DFT results

AlMe2(OiPr) adsorbed on bare β-Ga2O3(010), coverage 0.73 per nm², intact
functional: r²SCAN+rVV10
remark: the surface is metastable, as it has a lower form; at best metastable, as a reacted form is lower in r2SCAN+rVV10
shortest bond from adsorbate C to surface Ga: 2.07 Å
shortest bond from adsorbate Al to surface O: 1.78 Å
shortest bond from adsorbate O to surface Ga: 1.89 Å
largest change in Al-C bond length on adsorption: 0.322 Å
largest change in Al-O bond length on adsorption: 0.292 Å
largest change in C-O bond length on adsorption: 0.030 Å